DFT results

gaseous Ir(thd)(CO)⁺, doublet, cation of: carbonyl(2,2,6,6-tetramethyl-3,5-heptanedionato)iridium by ωB97X-D3(BJ) → zero-point energy 8.002 eV
gaseous NbH⁻, quartet, anion of: niobium monohydride by ωB97X-D3(BJ) (remark: a ground state's spin is unsure) → zero-point energy 0.090 eV, harmonic wavenumber 1457 cm-1
gaseous IrF6⁺, triplet, cation of: iridium hexafluoride by ωB97X-D3(BJ) → zero-point energy 0.428 eV, lowest harmonic wavenumber 160 cm-1, highest harmonic wavenumber 808 cm-1
gaseous NiH(dmap)⁺, doublet, cation of: (1-dimethylamino-2-propoxo)hydridonickel by ωB97X-D3(BJ) → zero-point energy 4.979 eV
gaseous Fe(acac)2, name: bis(acetylacetonato)iron by ωB97X-D3(BJ) → zero-point energy 6.169 eV
gaseous InCl(PH3), name: chloro(phosphine)indium by ωB97X-D3(BJ) → zero-point energy 0.733 eV, lowest harmonic wavenumber 88 cm-1, highest harmonic wavenumber 2508 cm-1
gaseous Si(OMe)3(O2CH)⁺, doublet, cation of: (formato)trimethoxysilane by ωB97X-D3(BJ) → zero-point energy 4.200 eV
gaseous InHCl2⁻, doublet, anion of: dichlorohydridoindium by ωB97X-D3(BJ) → zero-point energy 0.193 eV
gaseous nBu, name: butyl radical by ωB97X-D3(BJ) → zero-point energy 3.196 eV
gaseous Nb(NtBu)Cl3, name: (tert-butylimido)trichloroniobium by ωB97X-D3(BJ) → zero-point energy 3.581 eV
gaseous BMe(OiPr), name: isopropoxo(methyl)boron by ωB97X-D3(BJ) → zero-point energy 3.769 eV
gaseous SnF3⁺, singlet, cation of: tin trifluoride by ωB97X-D3(BJ) → zero-point energy 0.166 eV
gaseous GaMe2(O2CH)⁺, doublet, cation of: (formato)dimethylgallium by ωB97X-D3(BJ) → zero-point energy 2.571 eV
gaseous SOF⁺, singlet, cation of: fluorooxosulfur by ωB97X-D3(BJ) → zero-point energy 0.182 eV
gaseous Rh(allyl)2⁺, singlet, cation of: bis(allyl)rhodium by ωB97X-D3(BJ) → zero-point energy 3.911 eV
gaseous AlMe(tBu)⁻, singlet, anion of: (tert-butyl)(methyl)aluminium by ωB97X-D3(BJ) → zero-point energy 4.193 eV
gaseous Ru(acac)(cod), name: (acetylacetonato)(1,5-cyclooctadiene)ruthenium by ωB97X-D3(BJ) → zero-point energy 8.127 eV
gaseous AsF, name: arsenic monofluoride by ωB97X-D3(BJ) → zero-point energy 0.043 eV, harmonic wavenumber 700 cm-1
gaseous Ir(C5Me5)(CO)2⁺, doublet, cation of: dicarbonyl(pentamethylcyclopentadienyl)iridium by ωB97X-D3(BJ) → zero-point energy 6.572 eV
gaseous Hf(CH2tBu)Cl3⁺, doublet, rearranged, cation of: trichloro(neopentyl)hafnium by ωB97X-D3(BJ) → zero-point energy 4.132 eV
gaseous PdBr2⁺, doublet, rearranged, cation of: palladium dibromide by ωB97X-D3(BJ) → zero-point energy 0.035 eV
gaseous SbClBr, name: bromochloroantimony by ωB97X-D3(BJ) → zero-point energy 0.048 eV
gaseous Si(allyl)(OMe)3⁺, doublet, rearranged, cation of: (allyl)trimethoxysilane by ωB97X-D3(BJ) → zero-point energy 5.439 eV
gaseous Hf(NH2)3⁻, singlet, anion of: triamidohafnium by ωB97X-D3(BJ) → zero-point energy 1.897 eV